First-principles data

When the (100) surface of Zr2Ti4MoN7 (C2/m) (9.6 Å film) is calculated with AM05, the work function φ is 2.64 eV.
We ran HSEsol on the (11-20) surface of BaCa2Br6 (P-31m) (3.7 Å film) and found that its CBM depth below vacuum is 2.26 eV.
When In5Al3P7Sb (Pm) is calculated with HSE, the calculated largest energy gap near the Fermi level is 1.449 eV and the calculated electronic gap between occupied and empty levels is 1.449 eV.
We ran r2SCAN+rVV10 on CoPt4Cu5 (P-1) and found that its cell volume per atom is 13.0 Å3/atom.
We ran GGA-PBEsol on Nb3TaC3 (Cmcm) and found that its DOS near EF (about ±0.4 eV) is 0.456 states/eV per atom.
We ran GGA-PBEsol on CsRb3Ir2Cl2Br10 (Pmm2) and found that its DOS near EF (about ±0.4 eV) is 0.637 states/eV per atom, its spin polarization P close to the Fermi level is -30.99 %, its largest on-site spin moment is 0.481 μ_B and its excess enthalpy over a mechanical mixture of I4mm Cs2IrClBr5 and I4mm Rb2IrClBr5 is 0.491 meV atom⁻¹.
We ran GGA-PBEsol on the (11-20) surface of epsilon-indium(III) sulfide (9.9 Å film) and found that its calculated Eg^dir is 0.584 eV. Experiment gives bulk In2S3 (β, tetragonal, spinel type, I41/amd) a smallest direct gap of 2.03 eV.
We ran PET-MAD-S 1.6 (machine-learned potential) on MgZnTe2 (Pmn2_1) and found that its cell volume per atom is 31.0 Å3/atom.
When Hf4PtAu7Al4 (F-43m) (far pair) is calculated with r²SCAN (remark: doubtful), the pairwise interaction energy ΔE_int (positive = repulsive) is 0.292 eV.
When MgRh3In2 (P-3m1) is calculated with r²SCAN, the E_f is -0.60 eV/atom.
When the (110) surface of Mg3Zn3Ga2 (Cmcm) (7.7 Å film) is calculated with N12, the work function φ is 3.45 eV.
When the (110) surface of Zr2Ag3 (I4/mmm) (9.5 Å film) is calculated with HSE, the work function φ is 3.99 eV.
When the (0001) surface of δ-Y4Zr3O12 (8.8 Å film) is calculated with GGA-PBEsol, the CBM depth below vacuum is 2.33 eV.
We ran HSE on Hf2Ta2Se2TeS5 (Cm) (remark: doubtful: it includes the strain energy of another functional's geometry) and found that its excess enthalpy over a mechanical mixture of Pm HfTaSeTe3 and Pm HfTaSeS3 is 11.33 meV atom⁻¹.
When InGa2B2N5 (P1) is calculated with LDA (remark: doubtful: it includes the strain energy of another functional's geometry), the excess enthalpy over a mechanical mixture of Cm InGa4N5 and Cm InB4N5 is 84.71 meV atom⁻¹.
We ran GGA-PBEsol on Nb2VMo (F-43m) and found that its K0 is 207 GPa.
We ran r2SCAN+D3(BJ) on the (010) surface of AgCu5 (Amm2) (6.6 Å film) (remark: doubtful: it includes the strain energy of another functional's geometry) and found that its surface energy per unit area is 1.98 J/m2.
We ran optPBE-vdW on the (001) surface of CoRuP2 (P2_1/m) (5.8 Å film) (remark: doubtful) and found that its DOS near EF (about ±0.2 eV) is 0.789 states/eV per atom.
When Sr2GdO4 (Pbam) is calculated with HSE, the largest on-site spin moment is 6.821 μ_B.
When In3Se2 (R-3m) is calculated with r²SCAN, the lattice parameter along the a axis is 4.105 Å and the c-axis lattice parameter is 27.73 Å.
When CsLiMgS2 (I-4m2) is calculated with GGA-PBEsol, the θD from the mean sound velocity is 272.6 K.
We ran GW (G0W0 from r2SCAN) on La4Cu4S7O (R3m) and found that its median optical transition energy is 5.866 eV.
We ran SOGGA on Ca2CdAuZn4 (Pm) and found that its DOS near EF (about ±0.4 eV) is 0.515 states/eV per atom.
We ran r²SCAN on As substituting for S (4-fold site) in MgMnBi2S4Br2 (C2/m) (1 in 12) (remark: not the ground state) and found that its lattice parameter along the a axis is 12.71 Å, its b-axis lattice constant is 3.921 Å, its c-axis lattice parameter is 9.680 Å, its average distance from the impurity site to the 4 nearest atoms is 2.686 Å and its lattice volume change on a per-atom basis is 0.728 %.